Relaxed structures from a DFT study of In on Si's site at the Si core of the basal 90° Shockley partial in SiC (P63mc)

They can include metastable forms and reference structures, such as a clean host or a free molecule. Learned potentials proposed many of the starting structures, and made any amorphous part.

The defect in the dipole's cell (C448InSi447, charge +1), relaxed in r2SCAN:
896
Lattice="19.5304 -20.1947 -1.4829 17.7455 20.1947 1.5496 0 0 12.3107" pbc="T T T"
C 7.01 -2.979 -0.084
Si 5.331 -2.254 -0.102
C 19.105 -17.969 -0.025
Si 20.904 -17.346 -0.029
C 20.985 -15.452 -0.006
C 15.692 -15.414 -0.003
Si 17.468 -14.794 -0.001
Si 22.778 -14.83 -0.001
C 17.5 -12.901 0.017
C 22.814 -12.924 0.024
Si 15.739 -12.263 0.021
Si 21.042 -12.288 0.023
Si 26.388 -12.322 0.045
C 10.426 -10.405 0.026
C 15.736 -10.387 0.036
C 21.051 -10.392 0.04
Si 13.963 -9.768 0.036
Si 19.272 -9.757 0.042
Si 24.615 -9.758 0.047
C 8.645 -7.947 0.005
Si 10.418 -7.351 0.038
C 31.798 -5.305 0.023
Si 6.932 -4.851 -0.032
C 33.727 -2.83 -0.001
Si 31.96 -2.164 0.022
C 26.396 -10.404 0.05
C 13.94 -7.892 0.052
C 19.248 -7.861 0.059
C 24.609 -7.841 0.06
C 29.969 -7.832 0.051
Si 15.695 -7.253 0.06
Si 21.019 -7.234 0.063
Si 26.391 -7.198 0.062
C 10.41 -5.504 0.062
C 15.643 -5.371 0.083
C 20.966 -5.341 0.08
C 26.372 -5.279 0.075
Si 12.137 -4.814 0.083
Si 17.39 -4.726 0.085
Si 22.734 -4.7 0.085
Si 28.166 -4.627 0.055
C 12.083 -2.93 0.13
C 17.278 -2.834 0.106
C 22.624 -2.804 0.108
C 28.14 -2.679 0.053
Si 15.481 -2.217 0.119
Si 20.795 -2.192 0.105
Si 26.252 -2.118 0.122
C 15.259 -0.333 0.146
C 20.592 -0.307 0.121
C 32.308 -0.335 0.1
Si 18.778 0.322 0.118
Si 24.114 0.38 0.145
Si 10.319 -2.405 0.156
C 26.041 -0.215 0.209
Si 13.43 0.279 0.194
C 9.897 -0.573 0.452
C 8.309 -0.558 1.101
C 4.435 -2.877 1.45
Si 7.889 -2.39 1.442
C 2.93 -0.32 1.417
C 29.696 -0.229 1.416
Si 4.759 0.291 1.368
C 4.938 2.182 1.432
Si 6.779 2.765 1.439
Si 18.252 -17.33 1.518
C 23.657 -15.474 1.534
C 18.33 -15.438 1.535
Si 14.838 -14.763 1.54
Si 20.113 -14.811 1.537
Si 7.764 -7.347 1.538
C 7.777 -5.493 1.522
Si 2.711 -2.215 1.454
Si 34.667 -2.19 1.534
Si 29.216 -2.103 1.532
C 34.899 -0.293 1.519
Si 36.696 0.333 1.516
Si 31.487 0.389 1.531
C 31.592 2.288 1.527
Si 33.374 2.894 1.53
C 6.821 4.673 1.494
Si 10.428 10.429 1.543
C 15.798 12.305 1.532
C 21.099 12.281 1.535
Si 17.583 12.928 1.529
Si 22.87 12.888 1.535
Si 12.235 12.975 1.525
C 17.641 14.821 1.509
C 22.906 14.763 1.512
Si 14.096 15.475 1.506
Si 19.432 15.45 1.503
C 19.55 17.348 1.473
Si 17.807 17.993 1.476
C 25.487 -12.95 1.577
C 14.857 -12.883 1.556
C 20.151 -12.913 1.558
Si 13.094 -12.253 1.561
Si 18.384 -12.279 1.56
Si 23.712 -12.3 1.568
C 13.089 -10.392 1.573
C 18.388 -10.391 1.577
C 23.723 -10.394 1.583
Si 11.312 -9.797 1.568
Si 16.614 -9.758 1.579
Si 21.941 -9.758 1.583
Si 27.289 -9.759 1.593
C 11.3 -7.938 1.578
C 16.587 -7.87 1.596
C 21.925 -7.853 1.599
C 27.292 -7.831 1.599
Si 13.052 -7.29 1.593
Si 18.35 -7.24 1.601
Si 23.703 -7.218 1.602
Si 29.077 -7.192 1.594
C 13.017 -5.419 1.618
C 18.294 -5.353 1.62
C 23.662 -5.316 1.618
C 29.09 -5.262 1.587
Si 9.54 -4.914 1.602
Si 14.75 -4.748 1.626
Si 20.051 -4.716 1.623
Si 25.44 -4.659 1.621
Si 30.921 -4.681 1.577
C 19.936 -2.822 1.641
C 30.994 -2.785 1.559
C 25.354 -2.749 1.648
Si 18.126 -2.202 1.645
Si 23.495 -2.167 1.646
C 10.513 2.084 1.647
C 15.944 2.202 1.644
C 21.267 2.226 1.628
C 26.446 2.391 1.636
Si 12.306 2.768 1.645
Si 17.706 2.837 1.631
Si 23.001 2.874 1.627
Si 28.166 3.053 1.578
C 12.239 4.67 1.602
C 17.619 4.725 1.604
C 22.931 4.755 1.598
C 28.183 4.886 1.558
Si 8.628 5.282 1.561
Si 14.023 5.329 1.6
Si 19.382 5.364 1.599
Si 24.672 5.424 1.585
Si 29.948 5.491 1.567
C 8.636 7.215 1.554
C 13.993 7.237 1.576
C 19.342 7.255 1.578
C 24.649 7.294 1.572
C 29.951 7.347 1.573
Si 12.205 7.86 1.568
Si 17.56 7.878 1.575
Si 22.872 7.892 1.574
Si 28.178 7.936 1.569
C 12.206 9.774 1.55
C 17.551 9.768 1.556
C 22.857 9.764 1.561
Si 15.776 10.404 1.551
Si 21.089 10.395 1.555
Si 26.394 10.387 1.566
C 9.556 -3.085 1.666
C 14.651 -2.856 1.656
Si 12.867 -2.258 1.678
C 17.927 -0.317 1.657
C 23.282 -0.281 1.67
Si 16.11 0.309 1.674
Si 21.446 0.338 1.651
C 12.579 -0.376 1.76
Si 10.706 0.186 1.891
Si 26.677 0.555 1.87
Si 7.492 0.206 2.748
C 5.619 -0.361 2.878
Si 28.848 0.561 2.877
Si 20.904 -17.346 3.05
Si 6.932 -4.851 3.046
C 7.01 -2.979 2.994
Si 5.331 -2.254 2.976
Si 2.078 0.319 2.967
C 7.686 2.103 2.968
C 2.242 2.211 2.988
Si 4.057 2.824 2.98
Si 5.931 5.328 3.035
C 14.971 14.835 3.05
C 20.287 14.806 3.047
Si 22.068 15.422 3.042
Si 16.776 15.461 3.044
C 16.891 17.359 3.021
C 19.105 -17.97 3.054
C 20.984 -15.452 3.072
C 15.69 -15.418 3.074
Si 17.466 -14.797 3.077
Si 22.777 -14.83 3.077
C 17.499 -12.904 3.095
C 22.814 -12.924 3.101
Si 15.738 -12.267 3.098
Si 21.042 -12.288 3.1
Si 26.388 -12.322 3.123
C 10.428 -10.408 3.104
C 15.736 -10.389 3.113
C 21.051 -10.392 3.117
C 26.397 -10.404 3.128
Si 13.964 -9.766 3.114
Si 19.272 -9.758 3.119
Si 24.617 -9.755 3.125
C 8.646 -7.949 3.083
C 13.94 -7.891 3.13
C 19.248 -7.862 3.136
C 24.612 -7.837 3.138
C 29.972 -7.837 3.132
Si 10.418 -7.351 3.116
Si 15.695 -7.252 3.138
Si 21.02 -7.233 3.14
Si 26.395 -7.19 3.139
C 10.41 -5.504 3.14
C 31.811 -5.328 3.114
Si 28.176 -4.597 3.119
C 33.735 -2.816 3.082
C 28.171 -2.61 3.092
Si 31.971 -2.157 3.083
C 32.262 -0.265 3.057
Si 34.058 0.349 3.056
C 34.21 2.242 3.066
C 29.023 2.406 3.069
Si 9.546 2.69 3.139
Si 30.78 2.966 3.073
C 9.529 4.624 3.118
C 14.939 4.709 3.144
C 20.282 4.735 3.14
C 25.549 4.833 3.131
C 30.814 4.833 3.088
Si 11.322 5.293 3.131
Si 16.712 5.352 3.139
Si 22.034 5.381 3.134
Si 27.298 5.48 3.103
C 11.311 7.216 3.109
C 16.673 7.25 3.117
C 21.999 7.265 3.116
C 27.294 7.335 3.106
Si 9.531 7.858 3.094
Si 14.885 7.87 3.112
Si 20.221 7.882 3.114
Si 25.518 7.917 3.11
C 9.536 9.782 3.083
C 14.881 9.77 3.093
C 20.208 9.765 3.097
C 25.509 9.775 3.104
Si 13.103 10.413 3.085
Si 18.438 10.401 3.091
Si 23.736 10.388 3.097
C 13.122 12.329 3.068
C 18.456 12.297 3.071
C 23.737 12.26 3.079
Si 14.918 12.939 3.068
Si 20.232 12.917 3.069
C 15.643 -5.37 3.16
C 20.966 -5.34 3.157
C 26.38 -5.264 3.15
Si 12.137 -4.814 3.161
Si 17.39 -4.725 3.163
Si 22.734 -4.698 3.161
C 12.083 -2.93 3.208
C 17.278 -2.833 3.183
C 22.624 -2.801 3.18
Si 10.319 -2.405 3.234
Si 15.481 -2.217 3.196
Si 20.795 -2.19 3.179
Si 26.228 -2.087 3.194
C 15.259 -0.332 3.223
C 20.597 -0.305 3.187
Si 18.78 0.323 3.189
Si 24.063 0.368 3.244
C 13.249 2.171 3.196
C 18.614 2.214 3.171
C 23.875 2.257 3.175
Si 15.023 2.817 3.178
Si 20.364 2.85 3.164
Si 25.57 2.976 3.168
C 25.86 -0.226 3.337
Si 13.43 0.279 3.272
C 9.897 -0.573 3.53
C 8.309 -0.558 4.179
C 29.623 -0.197 4.43
Si 4.761 0.291 4.446
C 4.435 -2.877 4.528
Si 7.889 -2.39 4.52
Si 2.712 -2.215 4.533
C 2.933 -0.32 4.496
Si 31.418 0.395 4.541
C 4.939 2.182 4.51
Si 6.779 2.765 4.517
C 18.013 19.89 4.535
Si 18.247 -17.332 4.595
C 23.657 -15.474 4.611
C 18.328 -15.44 4.612
Si 14.835 -14.766 4.615
Si 20.112 -14.812 4.614
C 14.856 -12.885 4.633
C 20.15 -12.913 4.635
Si 13.093 -12.255 4.632
Si 18.384 -12.279 4.637
Si 23.712 -12.3 4.645
C 13.088 -10.393 4.647
Si 11.312 -9.797 4.646
Si 7.764 -7.347 4.616
C 7.777 -5.493 4.599
Si 30.922 -4.671 4.648
C 30.994 -2.767 4.621
Si 34.67 -2.188 4.617
Si 29.208 -2.062 4.597
C 34.89 -0.293 4.593
Si 36.692 0.332 4.593
C 31.588 2.285 4.598
Si 33.366 2.889 4.607
Si 28.168 3.03 4.622
C 6.821 4.673 4.572
C 28.18 4.875 4.628
Si 8.628 5.283 4.638
Si 29.951 5.466 4.629
C 8.636 7.214 4.632
C 29.953 7.332 4.643
Si 12.205 7.859 4.646
Si 28.18 7.934 4.645
C 12.207 9.773 4.628
C 17.551 9.768 4.634
C 22.855 9.766 4.638
Si 10.429 10.427 4.622
Si 15.776 10.404 4.629
Si 21.087 10.397 4.632
Si 26.395 10.385 4.643
C 15.798 12.306 4.61
C 21.098 12.282 4.612
Si 17.583 12.929 4.607
Si 22.869 12.888 4.613
Si 12.241 12.964 4.61
C 17.641 14.822 4.587
C 22.906 14.763 4.59
Si 19.433 15.45 4.581
Si 14.098 15.478 4.587
C 19.552 17.347 4.551
Si 17.81 17.993 4.555
C 25.487 -12.95 4.654
C 18.388 -10.391 4.654
C 23.723 -10.394 4.66
Si 16.614 -9.758 4.655
Si 21.94 -9.758 4.66
Si 27.29 -9.758 4.67
C 11.3 -7.938 4.655
C 16.587 -7.869 4.673
C 21.925 -7.853 4.676
C 27.293 -7.827 4.675
Si 13.052 -7.29 4.671
Si 18.35 -7.24 4.678
Si 23.703 -7.217 4.679
Si 29.077 -7.185 4.668
C 13.018 -5.418 4.696
C 18.293 -5.353 4.697
C 23.661 -5.315 4.694
C 29.089 -5.246 4.657
Si 9.54 -4.914 4.68
Si 14.751 -4.747 4.704
Si 20.051 -4.714 4.699
Si 25.439 -4.657 4.697
C 9.556 -3.085 4.744
C 14.652 -2.856 4.734
C 19.935 -2.82 4.716
C 25.348 -2.754 4.722
Si 18.126 -2.2 4.721
Si 23.483 -2.163 4.724
C 17.929 -0.315 4.731
Si 21.42 0.337 4.735
C 10.513 2.084 4.725
C 15.944 2.202 4.721
C 21.252 2.227 4.708
C 26.433 2.39 4.704
Si 12.307 2.768 4.722
Si 17.706 2.836 4.708
Si 22.985 2.878 4.706
C 12.24 4.67 4.679
C 17.62 4.724 4.682
C 22.924 4.759 4.678
Si 14.023 5.329 4.677
Si 19.383 5.364 4.676
Si 24.661 5.439 4.666
C 13.994 7.236 4.654
C 19.343 7.255 4.656
C 24.643 7.304 4.652
Si 17.56 7.877 4.653
Si 22.868 7.896 4.653
Si 12.867 -2.258 4.756
C 12.58 -0.376 4.838
C 23.22 -0.283 4.76
Si 16.111 0.31 4.75
Si 26.621 0.544 4.932
Si 10.707 0.186 4.969
Si 7.493 0.206 5.826
Si 28.818 0.547 5.924
C 5.62 -0.361 5.957
Si 2.077 0.319 6.044
C 7.687 2.103 6.046
C 19.101 -17.97 6.131
Si 20.902 -17.346 6.127
C 20.984 -15.452 6.149
Si 6.933 -4.851 6.123
C 7.01 -2.979 6.072
Si 5.332 -2.254 6.054
Si 31.96 -2.154 6.144
C 32.227 -0.263 6.063
Si 34.035 0.349 6.119
C 2.241 2.211 6.066
C 34.205 2.241 6.142
C 29.009 2.394 6.137
Si 4.057 2.824 6.058
Si 30.769 2.956 6.141
Si 5.931 5.328 6.112
C 18.455 12.297 6.149
Si 14.919 12.94 6.147
Si 20.232 12.917 6.147
C 14.973 14.838 6.13
C 20.286 14.806 6.125
Si 22.068 15.421 6.12
Si 16.777 15.462 6.123
C 16.893 17.361 6.1
C 15.688 -15.417 6.151
Si 17.464 -14.796 6.154
Si 22.777 -14.83 6.154
C 17.499 -12.903 6.173
C 22.814 -12.925 6.178
Si 15.738 -12.264 6.173
Si 21.042 -12.288 6.177
Si 26.388 -12.322 6.2
C 10.425 -10.407 6.182
C 15.736 -10.387 6.19
C 21.05 -10.392 6.194
C 26.397 -10.404 6.205
Si 13.963 -9.768 6.19
Si 19.272 -9.758 6.195
Si 24.616 -9.756 6.202
C 8.645 -7.948 6.161
C 13.94 -7.892 6.207
C 19.248 -7.862 6.213
C 24.611 -7.838 6.215
C 29.971 -7.836 6.206
Si 10.418 -7.351 6.194
Si 15.695 -7.252 6.215
Si 21.018 -7.233 6.217
Si 26.394 -7.192 6.216
C 10.41 -5.504 6.217
C 15.644 -5.37 6.238
C 20.964 -5.341 6.234
C 26.377 -5.268 6.225
C 31.808 -5.327 6.187
Si 12.137 -4.814 6.239
Si 17.391 -4.725 6.24
Si 22.731 -4.7 6.237
Si 28.171 -4.594 6.191
C 33.727 -2.813 6.16
C 28.159 -2.611 6.161
C 23.864 2.258 6.248
Si 9.547 2.69 6.216
Si 20.359 2.851 6.245
Si 25.558 2.984 6.23
C 9.53 4.624 6.195
C 14.94 4.708 6.222
C 20.28 4.736 6.221
C 25.544 4.84 6.203
C 30.81 4.828 6.16
Si 11.322 5.293 6.209
Si 16.713 5.351 6.217
Si 22.032 5.382 6.215
Si 27.297 5.478 6.172
C 11.312 7.217 6.187
C 16.674 7.249 6.195
C 21.999 7.266 6.196
C 27.294 7.334 6.181
Si 9.531 7.858 6.172
Si 14.886 7.869 6.19
Si 20.221 7.882 6.193
Si 25.518 7.917 6.189
C 9.535 9.781 6.16
C 14.883 9.768 6.171
C 20.207 9.765 6.175
C 25.509 9.776 6.183
Si 13.105 10.41 6.165
Si 18.437 10.402 6.169
Si 23.735 10.388 6.175
C 13.126 12.321 6.15
C 23.737 12.26 6.157
C 12.083 -2.93 6.285
C 17.28 -2.832 6.261
C 22.615 -2.804 6.257
Si 10.319 -2.406 6.311
Si 15.482 -2.216 6.274
Si 20.788 -2.189 6.258
Si 26.214 -2.091 6.263
C 15.261 -0.332 6.3
C 20.578 -0.305 6.272
Si 13.431 0.28 6.349
Si 18.771 0.323 6.27
Si 24.026 0.367 6.312
C 13.25 2.171 6.274
C 18.61 2.214 6.251
Si 15.024 2.817 6.256
C 25.811 -0.233 6.397
C 9.898 -0.573 6.608
C 8.31 -0.558 7.257
C 29.61 -0.215 7.516
Si 4.76 0.291 7.524
C 4.435 -2.877 7.605
Si 7.889 -2.39 7.597
Si 2.711 -2.215 7.611
C 2.931 -0.32 7.574
Si 31.408 0.385 7.575
C 4.939 2.181 7.588
Si 6.779 2.765 7.595
C 6.821 4.673 7.65
C 19.552 17.347 7.63
Si 17.809 17.994 7.634
C 18.011 19.89 7.611
Si 18.242 -17.332 7.673
C 23.657 -15.474 7.689
C 18.328 -15.438 7.69
Si 14.836 -14.753 7.689
Si 20.112 -14.812 7.691
C 25.487 -12.95 7.732
C 14.857 -12.876 7.709
C 20.151 -12.913 7.712
Si 13.091 -12.256 7.709
Si 18.386 -12.275 7.713
Si 23.711 -12.301 7.722
C 13.087 -10.394 7.726
C 18.388 -10.388 7.73
C 23.722 -10.395 7.737
Si 11.312 -9.797 7.723
Si 16.614 -9.757 7.733
Si 21.939 -9.759 7.737
Si 27.288 -9.759 7.747
C 11.3 -7.938 7.733
Si 7.764 -7.347 7.694
Si 13.052 -7.29 7.748
Si 29.074 -7.189 7.742
C 7.778 -5.493 7.677
C 29.083 -5.258 7.728
Si 30.913 -4.677 7.718
C 30.976 -2.783 7.683
Si 34.66 -2.189 7.696
Si 29.194 -2.082 7.669
C 34.884 -0.292 7.658
Si 36.687 0.332 7.665
C 31.582 2.282 7.672
Si 33.36 2.888 7.681
Si 28.16 3.04 7.677
C 28.179 4.881 7.7
Si 8.628 5.282 7.716
Si 24.667 5.43 7.748
Si 29.945 5.485 7.691
C 8.636 7.214 7.71
C 13.994 7.236 7.732
C 19.342 7.256 7.735
C 24.646 7.298 7.734
C 29.95 7.344 7.713
Si 12.205 7.859 7.724
Si 17.56 7.878 7.731
Si 22.87 7.894 7.732
Si 28.177 7.935 7.72
C 12.207 9.774 7.707
C 17.551 9.768 7.712
C 22.857 9.765 7.717
Si 10.429 10.428 7.698
Si 15.776 10.404 7.707
Si 21.088 10.396 7.71
Si 26.394 10.386 7.721
C 15.798 12.306 7.688
C 21.098 12.282 7.69
Si 17.583 12.929 7.685
Si 22.869 12.888 7.691
Si 12.24 12.965 7.686
C 17.641 14.822 7.666
C 22.906 14.763 7.668
Si 19.433 15.45 7.659
Si 14.095 15.48 7.665
C 16.587 -7.869 7.751
C 21.923 -7.855 7.753
C 27.29 -7.831 7.752
Si 18.35 -7.24 7.755
Si 23.7 -7.221 7.756
C 13.018 -5.419 7.773
C 18.294 -5.353 7.775
C 23.656 -5.32 7.771
Si 9.54 -4.914 7.757
Si 14.751 -4.748 7.781
Si 20.051 -4.715 7.778
Si 25.432 -4.668 7.768
C 9.557 -3.085 7.822
C 14.653 -2.856 7.811
C 19.936 -2.82 7.798
C 25.329 -2.768 7.788
Si 12.868 -2.258 7.834
Si 18.126 -2.2 7.802
Si 23.472 -2.167 7.798
C 17.927 -0.315 7.815
C 23.205 -0.285 7.84
Si 16.11 0.31 7.831
Si 21.411 0.337 7.816
C 10.513 2.084 7.803
C 15.943 2.202 7.8
C 21.254 2.227 7.789
C 26.419 2.407 7.761
Si 12.307 2.768 7.8
Si 17.705 2.837 7.788
Si 22.988 2.878 7.784
C 12.24 4.67 7.757
C 17.619 4.724 7.761
C 22.926 4.759 7.758
Si 14.023 5.329 7.755
Si 19.382 5.364 7.756
C 12.581 -0.376 7.915
Si 26.57 0.558 7.934
Si 10.707 0.186 8.046
Si 7.493 0.206 8.904
Si 28.708 0.59 8.905
C 5.62 -0.361 9.034
C 32.266 -0.343 9.006
C 7.01 -2.979 9.149
Si 5.332 -2.254 9.132
Si 2.072 0.319 9.121
C 7.686 2.103 9.124
C 2.24 2.211 9.143
Si 4.056 2.823 9.135
C 19.099 -17.97 9.207
Si 20.901 -17.347 9.204
C 20.983 -15.452 9.227
C 15.705 -15.38 9.229
Si 17.475 -14.779 9.232
Si 22.777 -14.83 9.231
C 8.646 -7.948 9.239
Si 6.933 -4.851 9.201
C 33.72 -2.828 9.242
C 28.118 -2.661 9.214
Si 31.948 -2.167 9.195
Si 34.029 0.344 9.184
C 34.193 2.242 9.222
C 29.017 2.4 9.198
Si 30.769 3.01 9.195
C 30.802 4.869 9.217
Si 5.93 5.328 9.19
Si 9.53 7.858 9.249
C 9.535 9.782 9.238
C 14.881 9.77 9.249
Si 13.103 10.414 9.245
Si 18.438 10.401 9.247
C 13.121 12.33 9.231
C 18.456 12.297 9.227
C 23.738 12.259 9.235
Si 14.917 12.94 9.224
Si 20.233 12.917 9.225
C 14.969 14.837 9.207
C 20.287 14.806 9.203
Si 22.068 15.422 9.198
Si 16.774 15.462 9.201
C 16.887 17.361 9.178
C 17.505 -12.892 9.251
C 22.813 -12.925 9.256
Si 15.74 -12.262 9.252
Si 21.042 -12.288 9.255
Si 26.388 -12.322 9.278
C 10.427 -10.408 9.259
C 15.736 -10.386 9.268
C 21.05 -10.392 9.273
C 26.396 -10.404 9.283
Si 13.963 -9.768 9.268
Si 19.271 -9.758 9.274
Si 24.615 -9.758 9.28
C 13.94 -7.892 9.285
C 19.248 -7.862 9.291
C 24.608 -7.842 9.293
C 29.968 -7.832 9.285
Si 10.418 -7.351 9.271
Si 15.695 -7.253 9.293
Si 21.019 -7.234 9.295
Si 26.389 -7.197 9.293
C 10.41 -5.504 9.295
C 15.643 -5.37 9.316
C 20.966 -5.341 9.313
C 26.367 -5.277 9.302
C 31.795 -5.303 9.274
Si 12.137 -4.814 9.316
Si 17.391 -4.725 9.319
Si 22.733 -4.701 9.317
Si 28.157 -4.617 9.258
C 17.279 -2.833 9.34
C 22.622 -2.803 9.342
Si 20.792 -2.19 9.34
Si 26.196 -2.12 9.316
C 18.612 2.214 9.331
C 23.878 2.255 9.329
Si 9.546 2.69 9.294
Si 15.023 2.817 9.334
Si 20.362 2.85 9.325
Si 25.581 2.962 9.308
C 9.529 4.623 9.273
C 14.939 4.708 9.3
C 20.281 4.735 9.299
C 25.556 4.821 9.292
Si 11.322 5.293 9.287
Si 16.712 5.352 9.295
Si 22.034 5.381 9.294
Si 27.306 5.471 9.252
C 11.311 7.217 9.265
C 16.673 7.25 9.273
C 21.999 7.265 9.274
C 27.298 7.328 9.261
Si 14.885 7.87 9.268
Si 20.221 7.882 9.271
Si 25.521 7.915 9.269
C 20.208 9.765 9.252
C 25.511 9.774 9.261
Si 23.737 10.387 9.253
C 12.083 -2.93 9.363
Si 10.319 -2.405 9.389
Si 15.482 -2.217 9.352
C 15.26 -0.332 9.379
C 20.587 -0.305 9.36
C 25.81 -0.252 9.425
Si 13.43 0.279 9.428
Si 18.774 0.323 9.354
Si 24.027 0.365 9.38
C 13.249 2.171 9.352
C 9.898 -0.573 9.685
C 8.31 -0.558 10.334
C 2.93 -0.32 10.65
Si 4.759 0.291 10.601
Si 18.247 -17.33 10.749
C 4.434 -2.877 10.683
Si 7.889 -2.39 10.675
Si 2.711 -2.215 10.687
C 34.863 -0.295 10.737
C 28.701 -0.188 10.687
Si 36.677 0.332 10.743
In 31.323 0.432 10.694
C 4.938 2.181 10.665
Si 6.779 2.765 10.672
C 6.82 4.673 10.727
C 17.641 14.822 10.743
C 22.906 14.763 10.745
Si 19.432 15.45 10.737
Si 14.094 15.477 10.745
C 19.55 17.348 10.707
Si 17.806 17.993 10.711
C 18.003 19.89 10.688
C 23.657 -15.474 10.766
C 18.33 -15.437 10.767
Si 20.113 -14.811 10.77
Si 14.841 -14.75 10.775
C 25.487 -12.95 10.81
C 14.858 -12.874 10.79
C 20.152 -12.912 10.791
Si 13.092 -12.255 10.792
Si 18.387 -12.274 10.793
Si 23.711 -12.301 10.801
C 13.087 -10.393 10.804
C 18.388 -10.388 10.811
C 23.722 -10.396 10.815
Si 11.312 -9.796 10.801
Si 16.614 -9.757 10.811
Si 21.94 -9.759 10.815
Si 27.288 -9.759 10.825
C 11.3 -7.938 10.81
C 16.587 -7.869 10.829
C 21.924 -7.854 10.831
C 27.29 -7.83 10.83
Si 7.764 -7.347 10.771
Si 13.052 -7.29 10.826
Si 18.35 -7.24 10.833
Si 23.701 -7.22 10.835
Si 29.074 -7.186 10.822
C 7.778 -5.493 10.754
C 29.073 -5.247 10.811
Si 9.54 -4.914 10.835
Si 30.887 -4.632 10.801
C 30.913 -2.664 10.776
Si 34.657 -2.193 10.769
Si 29.004 -2.102 10.773
C 26.488 2.316 10.838
C 31.578 2.535 10.758
Si 33.375 2.937 10.761
Si 28.188 3.018 10.753
C 12.239 4.67 10.835
C 17.619 4.725 10.838
C 22.93 4.757 10.835
C 28.189 4.86 10.786
Si 8.627 5.282 10.793
Si 14.023 5.329 10.833
Si 19.382 5.364 10.833
Si 24.67 5.428 10.824
Si 29.954 5.475 10.78
C 8.636 7.214 10.787
C 13.993 7.237 10.81
C 19.342 7.255 10.812
C 24.647 7.296 10.81
C 29.953 7.336 10.798
Si 12.204 7.86 10.802
Si 17.56 7.878 10.808
Si 22.871 7.893 10.809
Si 28.18 7.933 10.8
C 12.205 9.774 10.784
C 17.551 9.768 10.789
C 22.857 9.764 10.794
Si 10.428 10.43 10.776
Si 15.776 10.404 10.784
Si 21.089 10.396 10.788
Si 26.396 10.386 10.799
C 15.798 12.305 10.765
C 21.099 12.281 10.768
Si 17.583 12.929 10.762
Si 22.87 12.887 10.768
Si 12.234 12.976 10.769
C 13.017 -5.419 10.851
C 18.294 -5.353 10.853
C 23.661 -5.317 10.851
Si 14.751 -4.748 10.859
Si 20.051 -4.716 10.856
Si 25.44 -4.665 10.854
C 9.556 -3.085 10.899
C 14.652 -2.856 10.889
C 19.936 -2.822 10.876
C 25.357 -2.754 10.885
Si 12.867 -2.258 10.911
Si 18.126 -2.202 10.88
Si 23.49 -2.169 10.885
C 17.927 -0.316 10.894
C 23.252 -0.285 10.93
Si 16.11 0.309 10.909
Si 21.432 0.336 10.901
Si 26.657 0.456 10.903
C 10.513 2.084 10.881
C 15.944 2.202 10.878
C 21.263 2.226 10.868
Si 12.306 2.768 10.878
Si 17.705 2.837 10.866
Si 22.997 2.876 10.861
C 12.58 -0.376 10.993
Si 10.706 0.186 11.124
Si 7.492 0.206 11.981
C 5.619 -0.361 12.111
Si 2.072 0.319 12.197
C 7.686 2.103 12.201
C 2.24 2.211 12.22
Si 4.056 2.823 12.212
Si 34.056 0.345 12.291
Si 29.077 0.625 12.276
C 34.201 2.245 12.294
C 29.007 2.415 12.321
Si 30.793 3.027 12.324
C 30.802 4.874 12.344
Si 5.931 5.328 12.268
Si 27.308 5.472 12.33
C 11.311 7.217 12.342
C 27.299 7.329 12.337
Si 9.53 7.859 12.327
Si 14.885 7.87 12.345
Si 20.221 7.882 12.348
Si 25.522 7.916 12.344
C 9.535 9.782 12.315
C 14.881 9.77 12.326
C 20.208 9.765 12.33
C 25.511 9.774 12.338
Si 13.103 10.413 12.32
Si 18.438 10.401 12.325
Si 23.737 10.387 12.33
C 13.122 12.327 12.304
C 18.456 12.297 12.304
C 23.738 12.259 12.312
Si 14.919 12.937 12.301
Si 20.233 12.917 12.302
C 14.971 14.83 12.283
C 20.287 14.806 12.28
Si 22.068 15.422 12.275
Si 16.774 15.461 12.278
C 16.886 17.361 12.254
C 13.249 2.171 12.429
C 18.615 2.214 12.407
C 23.898 2.257 12.4
Si 9.546 2.69 12.371
Si 15.023 2.817 12.412
Si 20.365 2.85 12.4
Si 25.605 2.946 12.387
C 9.529 4.624 12.351
C 14.939 4.709 12.378
C 20.282 4.735 12.375
C 25.565 4.81 12.354
Si 11.322 5.293 12.364
Si 16.712 5.352 12.372
Si 22.035 5.38 12.369
C 16.673 7.25 12.35
C 21.999 7.264 12.35
C 18.003 19.89 13.763
